Computed values

compound; space group; theory; threshold energy for direct absorption of 1 per micrometer [eV]; calculated onset–gap separation (E_onset − E_gap) [eV]; threshold energy for direct absorption of 10 per micrometer [eV]; coefficient of direct absorption for 589 nm light [per μm]; ideal solar cell efficiency η (thickness L = 0.5 μm, direct absorption) [%]
C24H32Cl4N8O2Pt; P-1, #2; r2SCAN+rVV10 shifted to the HSE06 gap; 2.86; 0.00; 4.06; 0.00; 2.4